Crystal, Space group, System, Theory, Result
beta-Mn-type Mo3Al2C, -, "indium-on-aluminum substitution, substituted fraction x = 1/8", r²SCAN+SOC, density of states within about 0.4 eV of the Fermi level 0.614 states/eV per atom
Ba3In2Ge4, C2/m, "Ga substituting for Ge (next to 3 In), 1 in 12", r²SCAN, density of states within about 0.4 eV of the Fermi level 0.243 states/eV per atom
orthorhombic Ti2Cr2GaS8, No. 44, "neutral gallium on the chromium site, periodic cell with 26 atoms", PBEsol, density of states within about 0.4 eV of the Fermi level 0.321 states/eV per atom; spin polarisation near the Fermi level -48.09 %; net spin moment of the cell 7.184 μB; largest spin moment on one atom 2.399 μB
Hf2Pd9Sn, P4/mmm, "neutral Pd-on-Hf antisite, 24-atom cell", r²SCAN+SOC, density of states within about 0.4 eV of the Fermi level 0.493 states/eV per atom
rhombohedral Y3AlO, No. 166, -, PBEsol, density of states within about 0.4 eV of the Fermi level 0.560 states/eV per atom
rhombohedral Sc4Pd2AuGa, No. 166, "zinc-on-gallium substitution, substituted fraction x = 1/4", PBEsol, density of states within about 0.4 eV of the Fermi level 0.756 states/eV per atom
hexagonal molybdenum mononitride, No. 194, "gadolinium-on-molybdenum substitution (site 1 of 2), substituted fraction x = 1/16", PBEsol, density of states within about 0.4 eV of the Fermi level 0.403 states/eV per atom; spin polarisation near the Fermi level -0.90 %; net spin moment of the cell 6.425 μB; largest spin moment on one atom 6.616 μB
Nb2GaC MAX phase, P63/mmc, "Hf substituting for Nb, 1 in 16", OFR2, density of states within about 0.4 eV of the Fermi level 0.405 states/eV per atom
TaRhCu4, F-43m, "Pd substituting for Cu, 6.25% Pd", r²SCAN+SOC, density of states within about 0.4 eV of the Fermi level 0.437 states/eV per atom
orthorhombic TiCoSn, No. 62, "lead-on-tin substitution, substituted fraction x = 1/8", r²SCAN, density of states within about 0.4 eV of the Fermi level 0.532 states/eV per atom
tetragonal Y2RhAl8, No. 123, "zinc-on-aluminum substitution (site 3 of 3), 12.5% Zn-doped", r²SCAN, density of states within about 0.4 eV of the Fermi level 0.277 states/eV per atom
hexagonal Ti3Co2Al3, No. 189, -, HISS, density of states within about 0.4 eV of the Fermi level 0.216 states/eV per atom
ThSi2-type yttrium disilicide, No. 141, "cadmium-on-yttrium substitution, substituted fraction x = 1/18", PBEsol, density of states within about 0.4 eV of the Fermi level 0.430 states/eV per atom
tetragonal Ba5InSi2, No. 140, "neutral indium vacancy, periodic cell with 32 atoms", r²SCAN+rVV10, density of states within about 0.4 eV of the Fermi level 0.731 states/eV per atom
trigonal Y2PtPd3In2, No. 156, -, N12, density of states within about 0.4 eV of the Fermi level 0.558 states/eV per atom
cubic Nb6RuAu, No. 200, "silver-on-ruthenium substitution, substituted fraction x = 1/4", HSE06, density of states within about 0.4 eV of the Fermi level 0.695 states/eV per atom